Computed values

compound, case, method, remark, segregation energy from a substitutional site in bulk Mo (negative if bound) (most stable site) [eV]
Sc impurity at the bcc-Mo Σ13(510)[001] STGB, solute coverage of one atom per 0.76 nm², DFT-r2SCAN, this method missed its lab check, -1.06